First-principles data

crystal	space group	system	theory	surface energy per unit area [J/m²]
intermetallic YNi<sub>2</sub>Zn(001) surface	Pmma	6.5-Å-thick slab	r²SCAN	1.0
lutetium oxide (Lu<sub>2</sub>O<sub>3</sub>)	R-3c	(0001) surface plane, 9.8-Å-thick slab	GGA-PBEsol	1.7